Calculations on an O atom (bonded to 2 Ga and 1 Zn; 1.92 Å from the defect) at interstitial H (charge +1; as a hydroxyl; nearest metals Zn at 2.4 Å, Zn at 2.6 Å, In at 2.7 Å, Ga at 3.0 Å and In at 3.0 Å) in amorphous InGaZnO4 (cooled at 270 K/ps) with LAK on r²SCAN geometries (remark: such values missed their lab check; a learned potential made the glass; includes a lasting rearrangement of the glass) yield an oxygen-17 quadrupolar coupling C_Q of 3.75 MHz.